Calculated properties

Within r²SCAN, Sc2SeS2 [Immm, no. 71] is found to have a static ε_r of 18.5.
NaSr3NbO6 [R-3c] was studied in r²SCAN, where its static ε_r equals 18.0.
Pd(AsF6)2 [P-1, no. 2] was studied in r2SCAN+rVV10 and HSE06, where its static ε_r equals 4.4.
Within r2SCAN and HSE06, La2ZnRuO6 [R-3] is found to have a static ε_r of 30.0.